DFT results

Formula & Symmetry & System & Method & Result \\
\hline
PrTiSbO₆ & P312 & - & DFT (r2SCAN) & modulus of rigidity 64 GPa; Young's modulus E 168 GPa \\
HfSnO₄ & Cmmm & - & hybrid DFT (HSE06) & calculated smallest direct gap 4.12 eV; bandgap calculated with spin–orbit coupling (SOC) 4.12 eV \\
VW7S16 & P-6m2 & - & HSE06+D3 & highest magnetic moment on any atom 0.32 μ_B; saturation magnetisation μ_0M_s 0.01 T \\
Sr₃Ga₂O₆ & I4/mmm & - & HSE06 (on a learned potential's structures, which DFT didn't relax again where its forces were small, with any size correction from that potential's own relaxations, and in HSE06's lattice) & HSE06 diffusion barrier for interstitial copper along the most favourable path 0.356 eV \\
indium titanate & Pnma & - & r2SCAN+rVV10 & atomic volume 11.8 A^3/atom \\
LuScSiO5 & C2/c & - & DFT (r2SCAN) & bulk modulus B0 134 GPa \\
GeSi₂O₆ & C2 & - & DFT (r2SCAN) & electronic dielectric permittivity εel (r2SCAN meta-GGA) 2.56 \\
dizirconium silicide & I4/mcm & (211) facet & r2SCAN+rVV10 & γ_surf 2.29 J/m² \\